First-principles data

DFT-r2SCAN predicts that Ca3CuGa3Si2 (space group P-62m) has a field gradient Vzz (Ca) of -1.11 ×10²¹ V/m², a field gradient's asymmetry (Ca) of 0.82, a quadrupole coupling size (Ca) of 1.10 MHz, a highest NQR line (Ca) of 0.218 MHz, a field gradient Vzz (Cu) of 0.85 ×10²¹ V/m² and a field gradient's asymmetry (Cu) of 0.00.

DFT-r2SCAN predicts that In2Pd8V (space group C2/m) has a largest spin moment within a sphere of 1.86 μB.